DFT results

Ta2VB2 in P4/mbm; r2SCAN; calculated energy band gap 0.0 eV
(100) rock-salt sodium bromide surface in Fm-3m; r²SCAN+rVV10; ionisation energy 6.7 eV